NbMo3C2N2 (P-3m1); PBEsol; formation energy: -0.5 eV atom⁻¹
Cu2SnTe3 (Imm2), +1.6% biaxial strain in the (001) plane; LAK; theoretical band-gap energy: 0.0 eV
ZrPd2Ag (I4/mmm); HSE06; V/N: 17 A^3/atom
NiTi (P21/m), +1.2% shear strain between [100] and [010]; r2SCAN; mean nearest-neighbor separation: 2.505 Å; smallest first-neighbour distance of titanium: 2.505 Å; maximum distance from Ti to its first-shell neighbors: 2.579 Å
orthorhombic Ba<sub>2</sub>PtCu (No. 38); TM (remark: doubtful: it includes the strain energy of another functional's geometry); formation energy: -0.3 eV atom⁻¹
trigonal Zr<sub>3</sub>SSe<sub>5</sub> (No. 156), +2% biaxial strain parallel to (0001); rVV10; V/N: 26 A^3/atom
trigonal Ta<sub>2</sub>Ti<sub>4</sub>C<sub>3</sub> (No. 156); r²SCAN+SOC; theoretical band-gap energy: 0.0 eV
orthorhombic Cu<sub>2</sub>In (No. 63); HISS; density of states N(E) averaged over approximately E<sub>F</sub> ± 0.2 eV: 0.225 states/eV per atom
monoclinic LaAuTe<sub>2</sub> (No. 12); r²SCAN+D4 (remark: doubtful); mean high-frequency relative permittivity: 9.808; mean long-wavelength refractive index: 3.132
zinc-blende boron arsenide; PBEsol on HSE06 bands+SOC; electron mobility averaged over all directions at 300 K: 1508 cm²/Vs; directionally averaged hole mobility at 300 K: 2410 cm²/Vs
tetragonal silver lanthanum molybdate (No. 82), at a pressure of 10 GPa; HSE06; theoretical band-gap energy: 3.6 eV
tetragonal EuIn<sub>2</sub>O<sub>4</sub>I (No. 123); MACE-MPA-0 (machine-learned potential); V/N: 18 A^3/atom